Computed values

hydrogen-covered 2×1 silicon (001) surface, band of the wag of SiH2 bonded to two Si (one mode per cell) at the reacting site before the step H* + H* → H2(g) (with one atom from each of two neighbouring top atoms that aren't dimerised (SiH-H and GeH-H); each site atom also has an outer H), 2.4 nm² cell by r2SCAN+rVV10 → harmonic wavenumber 657 cm-1, harmonic wavenumber with D in place of H 498 cm-1
the aqueous cleavage of the Sn-O bond of Sn(OH)3-OSn(OH)3 (a cluster model of SnO2) by water, 4 further explicit waters, in pure water, hydrolysis by ωB97M-V/C-PCM//B3LYP-D4 (remark: this method missed its lab check; the change with temperature is unreliable; the metal has fewer neighbors than in many solids, so may react far more easily than its film; the metal may hold too few waters; ωB97M-V's barriers on metals are below measured ones; forms with a further bridge, which can be much lower, were left out) → log10 of the Eyring rate per bond in s⁻¹ (80 °C, in pure water) 6.2, log10 of the Eyring rate per bond in s⁻¹ (160 °C, in pure water) 7.4
the gas-phase dissociative ionization e⁻ + SiH2(SiMe3) → SiH2⁺ + SiMe3 + 2 e⁻ by PBE0-D3(BJ)//ωB97X-D3(BJ) (remark: not checked against measurements) → thermochemical threshold energy at 0 K 11.65 eV
amorphous In-Ga-Zn-O (In:Ga:Zn = 2:3:1), In atom (bonded to 5 O and 1 H; to 6 O without the defect; 1.80 Å from the defect) at an O vacancy holding two H (charge 0; as two H on metals; the missing O was bonded to 2 In, 1 Ga and 1 Zn; nearest metals In at 1.8 Å, Ga at 2.1 Å, Zn at 2.4 Å, In at 2.4 Å and In at 3.4 Å) by DFT-r2SCAN (remark: such values missed their lab check, which had only other elements; a learned potential made the glass) → quadrupole coupling C_Q of ¹¹⁵In 197 MHz, field-gradient asymmetry η 0.69
parallel MoSe2 bilayer whose stacking order changes from AbA BcB to AbA CaC as one layer slides over the other, at +4% biaxial strain, sites lettered from the bottom, anions in capitals by r2SCAN+rVV10 (remark: not checked against measurements) → lattice constant (fixed at the lone layer's with this strain) 3.434 Å, change in the electrostatic potential step (vacuum above minus below) 125.6 mV, switchable 2D polarization (half the magnitude of the change in the vertical dipole per area) 0.556 pC/m, interlayer binding energy 20.56 meV/Å², sliding barrier 18.08 meV per unit cell, sliding barrier per area 1.770 meV/Å²
one extra H2O molecule (intact or dissociated into two OH groups) in amorphous In-Ga-Zn-O (In:Ga:Zn = 3:1:2), at a site beside a void where it rests at charge 0 as two hydroxyls, with O bonded to Zn at 2.06 Å, In at 2.14 Å, and O bonded to Ga at 1.96 Å, In at 2.34 Å by HISS (remark: a learned potential made the glass; not checked against measurements, and a related check on crystals missed; one site in one model) → energy as two hydroxyls less that as the whole molecule -0.29 eV
wurtzite GaN in P63mc, B on Ga's site next to a vacancy of Ga, charge 0, spin 3/2, about C1 symmetry, nucleus: Ga with 4 N at 1.93 to 1.99 Å, 1.99 Å from the atom with the most spin by DD-PBE0 on HSE06 geometries (remark: the isotropic part lacks core polarization) → isotropic ⁶⁹Ga hyperfine coupling a -30.9 MHz, axial ⁶⁹Ga hyperfine coupling b (A∥ = a + 2b) -0.45 MHz
clean Ru(0001), reaction RuO4 → RuO3* + O* at a full inhibitor layer of butylamine (bound by BuNH2 → C4H10N* + ½ H2; 2.5 per nm²), 1.57 nm² cell by r2SCAN+rVV10 (remark: not checked against measurements) → reaction energy (from the separated reactants to the adsorbed products) -5.22 eV
polar orthorhombic (Pca21) HfO2 with In on 6.25% of the cation sites and Ta on 6.25% of the cation sites, stress-free, one quasi-random Hf28In2Ta2O64 cell by DFT (LDA) (remark: not checked against measurements) → Hill bulk modulus 232 GPa, Hill shear modulus 116 GPa
the gas-phase dissociative electron attachment e⁻ + CHF2CF2 → C2F4 + H⁻, parent molecule: 1,1,2,2-tetrafluoroethyl radical by B2GP-PLYP-D3(BJ)//ωB97X-D3(BJ) (remark: not checked against measurements) → thermochemical threshold energy at 0 K 1.62 eV
gaseous GaMe(OMe), name: methoxo(methyl)gallium by PBE0-D3(BJ)//ωB97X-D3(BJ) (remark: not checked against measurements) → vertical ionization energy 7.61 eV, adiabatic ionization energy 6.60 eV, vertical electron affinity 0.93 eV, adiabatic electron affinity 1.35 eV, anion vertical detachment energy 1.60 eV
isolated Al adatom on an unsupported 1T-HfSe2 monolayer by rev-vdW-DF2 (remark: depends on the cell's size; not checked against measurements) → binding energy of the free neutral atom to the sheet (positive if bound) 2.44 eV
the reaction MoH(Cp)* → MoH* + (Cp)* on Mo(321) by optB88-vdW//rev-vdW-DF2 (remark: the same calculation in rev-vdW-DF2 missed its lab check; only an estimate, as no saddle converged) → activation barrier from the adsorbed reactant 1.25 eV
amorphous In-Ga-Zn-O (In:Ga:Zn = 10:1:1), O atom (bonded to 3 In and 1 Zn at 2.11 to 2.26 Å), defect-free, quenched sample 3 by HSE06 on r2SCAN geometries (remark: such values missed their lab check; a learned potential made the glass; the sign means little, as η is near 1) → quadrupole coupling C_Q of ¹⁷O -2.89 MHz
acac overlayer on the mixed Al/Ir termination of IrAl(110), 1.79 nm² cell, acac: acetylacetonate by rev-vdW-DF2 → work function (2.2 per nm²) 4.15 eV, mean Bader charge per adsorbate (2.2 per nm²) -1.63 e, work function (2.8 per nm²) 3.79 eV, mean Bader charge per adsorbate (2.8 per nm²) -1.50 e, work function (3.4 per nm²) 2.69 eV, mean Bader charge per adsorbate (3.4 per nm²) -1.02 e
the reaction Rh(CH2CHCCH2)(Cp)* → Rh(Cp)* + CH2CHCCH2* on Rh(111) by r2SCAN+rVV10//rev-vdW-DF2 (remark: this method puts whole depositions too far uphill; the slab's lower magnetic state isn't used) → reaction energy (each species adsorbed separately) -0.02 eV